Simulation summary

Compound & Symmetry & Case & Functional & Remark & Result \\
\hline
monoclinic LaErS3(001) surface & P21/m & S termination above Er, from the bulk band edges & DFT-HSE06 & 4f levels left out & ionization energy 5.7 eV \\
monoclinic GaAl2Sb3 & Cc & C_Sb defect, site at 0.12 0.25 0.88, multiplicity 4, Wyckoff letter a & DFT-HSE06 & - & transition level above valence band (0/-1) 0.03 eV; transition level below conduction band (0/-1) 1.56 eV \\
tetragonal BeZnGe2As4 & I-4 & C_As defect, at the defect's most favorable μ limit & r2SCAN with HSE06 band edges & - & formation energy with Fermi level in mid gap 1.98 eV \\
LaCu0.5Ga0.5O3 & R-3c & random alloy & DFT-HSE06 & The cell didn't keep the structure that is given, since the atoms of one kind of site moved 0.19 Å together, so its values are those of a distorted form & computed band gap 2.0 eV \\